Calculated properties

| Crystal | System | Method | avg. bond length (stretching bonds) [Å] |
|---|---|---|---|
| hydroxylated α-cristobalite SiO₂(101) (single silanols, 4.9 OH/nm²) | band of the Si-O stretch of O bonded to Hf and Si (mixed with the Hf-O stretch of O bonded to Hf and Si; one mode per cell) at the reacting site before the step O-Hf(C5H5)(NMe2)2* → O-HfH(C5H5)(NMe2)* + MeN=CH2 (earlier: HfCp(NMe2)3 binds at O-H and loses NMe2 as HNMe2), cell area 1.6 nm² | rev-vdW-DF2 | 1.611 |